alpha-UNa$_2$O$_4$, +3% shear strain between [010] and [100]
functional: r²SCAN+D4
mean electronic relative permittivity: 3.579
long-wavelength refractive index (mean over directions): 1.892

tetragonal TiLi$_2$F$_6$ [P4$_2$/mnm], at 9 GPa
functional: SOGGA
mean electronic relative permittivity: 2.636
long-wavelength refractive index (mean over directions): 1.624
birefringence (extraordinary less ordinary index): 0.028

orthorhombic AuCsTe [Cmcm]
functional: N12
mean electronic relative permittivity: 4.596
long-wavelength refractive index (mean over directions): 2.144

InYAl2N4 [P3m1], -1.5% biaxial strain in the (0001) plane
functional: AK13
mean electronic relative permittivity: 5.253
long-wavelength refractive index (mean over directions): 2.292